| formula | symmetry | theory | remark | heat of formation [eV per atom] |
|---|---|---|---|---|
| CoCs₃F₆ | Fm3̄m, cubic | r²SCAN+rVV10 | not the ground state | -2.73 |
| Sn₂ZrBaO₇ | Imma, orthorhombic | SevenNet-l3i5+D3(BJ) (machine-learned potential) | - | -2.35 |
| Dy2Fe2AlGe4 | Cmce | PBE | - | -0.43 |
| Ni₃PdSiGe₃ | Pm, monoclinic | PBEsol | - | -0.43 |
| AlAg₂Zn₂As | P4mm, tetragonal | PBE | doubtful: it includes the strain energy of another functional's geometry | 0.10 |
| WHfCSi | R3m | PET-OMAD-S (machine-learned potential) | doubtful: it relaxed to a cell whose proportions differ from the given one's by over 8% | -0.38 |
| ordered CaCd₀.₅Zn₀.₅O₂ | Pm, monoclinic | LDA | doubtful: it includes the strain energy of another functional's geometry | -2.17 |
| Sn₂HfSiO₈ | C2/m, monoclinic | SCAN | doubtful: it includes the strain energy of another functional's geometry | -2.56 |
| Nb3Mo4 | C2/m | PBEsol | doubtful: it includes the strain energy of another functional's geometry | -0.11 |
| HfWO5 | Amm2 | r²SCAN | doubtful: it includes the strain energy of another functional's geometry | -2.79 |
| AgZr | R3̄m, rhombohedral | rVV10 | - | 0.09 |
| RbAgI2 | P-3m1 | PBE | - | -0.90 |
| GaNbC2 | P63mc | PET-OMat-S+D3(BJ) (machine-learned potential) | - | 0.42 |
| EuCu8Si4 | I4/m | PBE+U | - | -0.11 |
| ordered LiTa₀.₅Nb₀.₅O₃ | P4/m, tetragonal | MS2 | - | -2.66 |
| AuLi₂Sb | F4̄3m, cubic | PBEsol | - | -0.56 |